Compound, Theory, Remark, Result
N on O's site in amorphous In-Ga-Zn oxide (In:Ga:Zn = 2:1:1), hybrid DFT (HSE06), "a learned potential made the glass; not checked against measurements, and a related check on crystals missed", "σ(ΔE_rxn) over sites for filling V_O from ½N₂ (q = 0 → -1, EF = EC) 0.55 eV; σ(ΔE_rxn) over sites for filling V_O from ½N₂ (q = +2 → -1, EF = EC) 0.65 eV"
Cl on O's site in amorphous In-Ga-Zn oxide (In:Ga:Zn = 4:1:1), DFT (r2SCAN), a learned potential made the glass; not checked against measurements; the sites that gave a value needn't be typical, "σ(ΔE_rxn) over sites for filling V_O from ½Cl₂ (q = +2 → +1, EF = EC) 0.69 eV"
fluorine substituting for oxygen in amorphous InGaZnO₄ generated with a cooling rate of 270 K/ps, DD-PBE0, a learned potential made the glass; not checked against measurements; the sites that gave a value needn't be typical, "σ(ΔE_rxn) over sites for filling V_O from ½F₂ (q = 0 → +1, EF = EC) 0.41 eV; σ(ΔE_rxn) over sites for filling V_O from ½F₂ (q = +2 → +1, EF = EC) 0.57 eV"
"N-doped amorphous In-Ga-O (one N_O, In:Ga = 1:1)", HSE06 (relaxed in HSE06), "a learned potential made the glass; not checked against measurements, and a related check on crystals missed", "σ(ΔE_rxn) over sites for filling V_O from ½N₂ (q = 0 → -1, EF = EC) 0.55 eV; σ(ΔE_rxn) over sites for filling V_O from ½N₂ (q = +2 → -1, EF = EC) 0.98 eV"